Sc2SeTe in R-3m / DFT-PBEsol / density of states N(E) averaged over approximately EF ± 0.2 eV 0.566 states/eV per atom / mean Fermi velocity ⟨vF⟩ 3.373 10⁵ m/s / modulus of rigidity (Hill average) 37.28 GPa / Hill-averaged Young's modulus 96.66 GPa / C11 124.2 GPa / C12 51.22 GPa
ZnLaSi in #129 / WC / density of states N(E) averaged over approximately EF ± 0.2 eV 0.921 states/eV per atom
AuZr2Mg in #99 / rSCAN / density of states N(E) averaged over approximately EF ± 0.2 eV 0.467 states/eV per atom / mean Fermi velocity ⟨vF⟩ 4.547 10⁵ m/s
AuMoTi2 in #225 / hybrid DFT (HSE06) / density of states N(E) averaged over approximately EF ± 0.2 eV 0.768 states/eV per atom / mean Fermi velocity ⟨vF⟩ 3.638 10⁵ m/s / modulus of rigidity (Hill average) 70.25 GPa / Hill-averaged Young's modulus 187.2 GPa / C11 280.2 GPa / C12 138.7 GPa
Ga2InPdLa in #119, cell parameters taken from LaPdHgGa2 / DFT-PBEsol / density of states N(E) averaged over approximately EF ± 0.2 eV 0.401 states/eV per atom
Au3Cu in Pm-3m, +2% biaxial strain in the (110) plane, other dimensions held / hybrid DFT (HSE06) (remark: doubtful: the k-mesh, or the interpolation on it, may be too coarse) / density of states N(E) averaged over approximately EF ± 0.2 eV 0.286 states/eV per atom / mean Fermi velocity ⟨vF⟩ 10.05 10⁵ m/s
Al4N2PAs in P3m1 / WC / density of states N(E) averaged over approximately EF ± 0.2 eV 0.064 states/eV per atom
LiZrSi in #187 / WC / density of states N(E) averaged over approximately EF ± 0.2 eV 0.657 states/eV per atom / mean Fermi velocity ⟨vF⟩ 2.622 10⁵ m/s
LaMg2Si2 in I4/mmm / DFT-PBEsol / density of states N(E) averaged over approximately EF ± 0.2 eV 0.444 states/eV per atom / free-carrier plasma energy averaged over all directions 4.763 eV / ab-plane unscreened plasma frequency 3.751 eV / Drude plasma energy ħω_p along the c axis 6.319 eV / mean ρ0 × λ over crystal directions 14.32 10⁻¹⁶ Ω m² / ab-plane ρ × λ 21.61 10⁻¹⁶ Ω m²
ZnCuZrSc in #99, cell parameters taken from ScZrAuZn / hybrid DFT (HSE06) / density of states N(E) averaged over approximately EF ± 0.2 eV 0.832 states/eV per atom / mean Fermi velocity ⟨vF⟩ 2.406 10⁵ m/s
TaGe2 in #139, cell parameters taken from MoGe2 / BEEF-vdW / density of states N(E) averaged over approximately EF ± 0.2 eV 0.267 states/eV per atom / mean Fermi velocity ⟨vF⟩ 8.022 10⁵ m/s
In3Co2 in #164 / HISS / density of states N(E) averaged over approximately EF ± 0.2 eV 0.284 states/eV per atom / degree of spin polarisation around EF 10.47 % / maximum site-projected spin moment 1.991 Bohr magnetons